Calculated properties

Task: estimate the HSE result for Zr_Y (6-fold site) in Y3RuO7 (C2221) (1 out of 12) (remark: not the ground state).
Answer: computed maximum bandgap in the neighbourhood of the Fermi energy 1.477 eV, computed highest occupied to lowest unoccupied eigenvalue gap 0.064 eV, cell spin magnetic moment 11 μ_B and maximum local spin moment 1.819 μ_B

Q: What does HSE give for Sc_Ba (site 2 of 2) in BaTiO3 (C2221) (1 out of 6)?
A: The computed maximum bandgap in the neighbourhood of the Fermi energy is 3.659 eV and the computed highest occupied to lowest unoccupied eigenvalue gap is 0.000 eV.
In the lab, BaTiO3 (P4mm) shows a band gap of 3.3 eV (n-type).

Task: estimate the HISS result for a thin (001)-oriented layer of YPt4Ge (around 14 Å in thickness, indices relative to the ordered structure's axes).
Answer: DOS near E_F (about ±0.2 eV) 0.273 states/eV per atom

Q: What does OFR2 give for ZrTaIr2Si2 (P21/m)?
A: The DOS near E_F (about ±0.4 eV) is 0.472 states/eV per atom.

Q: What does SCAN give for the (010) surface plane of Ag2Au2AsF (Fdd2) (7.1-Å-thick slab)?
A: The computed electronic band gap is 0.50 eV.

Task: estimate the DD-PBE0 result for neutral Mg_Zn (site 5 of 6) in MgZn6O7 (R3m) (42-atom host supercell).
Answer: computed maximum bandgap in the neighbourhood of the Fermi energy 3.295 eV and computed highest occupied to lowest unoccupied eigenvalue gap 3.295 eV

Task: estimate the BEEF-vdW result for the (11-20) surface of CoNi (P-6m2) (7.3 Å film) (remark: doubtful: it includes the strain energy of another functional's geometry).
Answer: surface energy σ 2.48 J/m^2

Task: estimate the GGA-PBEsol result for HfCuGeSi (P4/nmm).
Answer: DOS near E_F (about ±0.4 eV) 0.355 states/eV per atom

Q: What does DFT-LDA give for the (010) surface plane of MgBi2O4 (C2/m) (8.4-Å-thick slab)?
A: The E_vac − E_VBM is 5.54 eV.

Task: estimate the TASK result for Ta substituting for Y (next to 4 P) in Y4AsP2 (P21/m) (1 in 16).
Answer: DOS near E_F (about ±0.4 eV) 0.481 states/eV per atom

Task: estimate the GGA-PBEsol result for neutral V_Ba (next to 3 Br, 1 Pd and 2 Pt) in Ba4PtPdBr2 (P2/m) (32-atom supercell, elemental reference states).
Answer: defect formation energy 2.37 eV

Q: What does r²SCAN give for Ag5Cu3 (Pmm2)?
A: The DOS near E_F (about ±0.4 eV) is 0.270 states/eV per atom.